| Compound | Case | Functional | Remark | Result |
|---|---|---|---|---|
| Q³ α-cristobalite SiO2(101) surface (4.9 SiOH nm⁻²) | gain peak (mostly the O-H stretch of hydrogen-bonded OH bonded to Si; the higher in wavenumber of 2 such) in the infrared difference spectrum (after less before, reacting groups only, field normal to the surface, 20 cm-1 line width) of the step O-H* + Hf(OMe)4 → O-Hf(OMe)3* + MeOH, in-plane cell area of 1.6 nm² | r²SCAN+rVV10 | such values missed their lab check in r2SCAN+rVV10; the product may have lower forms | harmonic wavenumber 3368 cm-1 |
| otherwise H-terminated Si(110) | band of the antisymmetric Si-Cl stretch of Cl bonded to Si (one mode per cell) at the reacting site after the step SiH2Cl2(g) → SiHCl2* + H* (at two bonded surface atoms (bare Si and bare Si)), in-plane cell area of 1.3 nm² | r²SCAN+rVV10 | the product may have lower forms | harmonic wavenumber 554 cm-1; harmonic wavenumber with D in place of H 541 cm-1 |